Calculated properties

1. c-BN, native boron interstitial (B_i), defect charge -1, Cs symmetry, near-C2v geometry: r2SCAN d(B–N) at the defect 1.318 Å, total spin magnetic moment 0 Bohr magnetons